amorphous HfO2 with 6.7 OH per nm², Ge2H6 adsorbed, 1.19 nm² cell by ωB97M-V//r2SCAN+rVV10 (remark: not checked against measurements; one patch of a glass that a learned potential made) -> energy of molecular adsorption, with negative values meaning bound -0.68 eV
Cu (111), bare, H2 adsorbed on a full inhibitor layer of butyl(dimethylamino)dimethylsilane (bound by SiMe2(nBu)(NMe2) → SiC8H20N* + ½ H2; 1.3 per nm²), 1.48 nm² surface unit cell by r2SCAN+rVV10 (remark: this method missed its lab check on layers' densities and losses) -> energy of molecular adsorption, with negative values meaning bound -0.09 eV
model Ru native oxide: disordered RuO2 overlayer on Ru(0001), 3.8 OH per nm², H2 adsorbed on a full inhibitor layer of acetylacetone (enol) (bound by Hacac + OH* → C5H7O2* + H2O; 2.5 per nm²), 1.57 nm² surface unit cell by rev-vdW-DF2//r2SCAN+rVV10 (remark: r2SCAN+rVV10 missed its lab check on layers' densities and losses; its electronic state is in doubt; one patch of a glass that a learned potential made) -> energy of molecular adsorption, with negative values meaning bound -0.10 eV
Pt (111), bare, HfCl4 adsorbed on a full inhibitor layer of butylphosphonic acid (bound by BuPO3H2 → PC4H10O3* + ½ H2; 4.8 per nm²), less one molecule per cell,, 1.67 nm² surface unit cell by rev-vdW-DF2//r2SCAN+rVV10 (remark: not checked against measurements; includes a rearrangement of the surface; the reference layer relaxed to a lower form) -> energy of molecular adsorption, with negative values meaning bound -2.00 eV
wurtzite CoO(0001) with 5.7 bridging OH per nm² (a model of native cobalt oxide), tricarbonyl(trimethylenemethane)ruthenium adsorbed on a full inhibitor layer of butylphosphonic acid (bound by BuPO3H2 → PC4H10O3* + H*; 2.8 per nm²), 1.40 nm² surface unit cell by r2SCAN+rVV10 (remark: not checked against measurements) -> energy of molecular adsorption, with negative values meaning bound -0.62 eV
amorphous SiO2 with 4.1 OH per nm², H2 adsorbed on a full inhibitor layer of butyltrihydroxysilane (bound by Si(nBu)(OH)3 + H* → SiC4H11O2* + H2O; 2.8 per nm²), 1.45 nm² cell by rev-vdW-DF2//r2SCAN+rVV10 (remark: r2SCAN+rVV10 missed its lab check on layers' densities and losses; one patch of a glass that a learned potential made; the slab has a lower form) -> energy of molecular adsorption, with negative values meaning bound -0.09 eV
hydroxylated (0001) surface of hexagonal La2O3 with 10.0 OH groups per nm², HfCl4 adsorbed on a full inhibitor layer of aniline (bound by aniline + OH* → C6H6N* + H2O; 3.3 per nm²), less one molecule per cell,, 1.20 nm² surface unit cell by rev-vdW-DF2//r2SCAN+rVV10 (remark: not checked against measurements; the slab has a lower form; the surface has many forms, and lower ones may exist) -> energy of molecular adsorption, with negative values meaning bound -1.47 eV
amorphous Si3N4 with 4.3 NH2 and 4.3 NH per nm², carrying the product of Mo(MeCp)(CO)2(NO) → Mo(MeCp)(CO)(NO)* + CO, H2 adsorbed, 1.16 nm² cell by optB88-vdW//r2SCAN+rVV10 (remark: not checked against measurements; one patch of a glass that a learned potential made; the reference surface relaxed to a lower form; the slab has a lower form) -> energy of molecular adsorption, with negative values meaning bound -0.11 eV